## Rb3AcSb2O6 (P-3m1)
r2SCAN shifted to the HSE06 gap results
ordinary-ray index of refraction at a wavelength of 589 nm: 1.90
refractive index nc at 589 nm: 1.82

## RbSrAsS4 (P21/m)
r2SCAN+rVV10 results
energy spacing of the two uppermost valence bands: 0.07 eV

## SmBi3S6 (P21/m)
r2SCAN+rVV10 results
NN Bi–S separation: 2.64 Å
NN Sm–S separation: 2.86 Å

## InSi23 (Pm-3n)
r2SCAN meta-GGA results
density of states at the Fermi level: 0.19 per eV per atom

## Cs3Sm2TbTe6 (C2/m)
HSE06 hybrid DFT results
remark: 4f levels left out
calculated E_gap: 1.87 eV

## Ca2PtZn4Ge3 (P-4m2)
r2SCAN meta-GGA results
calculated band gap in the presence of spin-orbit coupling: 0.00 eV

## Li2Sn(OH)6·2H2O (P2_1/c)
r2SCAN+rVV10 results
number of 5s electrons per tin atom in filled states: 0.7
band center ε_5s − E_VBM of occupied Sn states: -6.20 eV
number of 5p electrons per tin atom in filled states: 1.0
band center ε_5p − E_VBM of occupied Sn states: -3.57 eV
number of 2p electrons per oxygen atom in filled states: 5.1
band center ε_2p − E_VBM of occupied O states: -2.23 eV

## BaRh3P2 (C2/m)
r2SCAN meta-GGA results
NN Rh–P separation: 2.29 Å
NN Ba–P separation: 3.32 Å